First-principles data

At the r2SCAN+U level, Mn12O7F17 (No. 1) shows a formation energy of -2.6 eV/atom.